Nb3C2 in #167 / r²SCAN / Nb 4d PDOS per atom integrated over occupied states: 4.0 / barycentre of the filled part of the Nb 4d band referenced to the Fermi energy: -3.19 eV / C 2p PDOS per atom integrated over occupied states: 3.2 / barycentre of the filled part of the C 2p band referenced to the Fermi energy: -4.30 eV
Sn3GeBr8 in R-3m / r2SCAN+rVV10 / Br 4p PDOS per atom integrated over occupied states: 5.3 / normalized first moment of the occupied Br 4p projected density of states about the VBM: -2.41 eV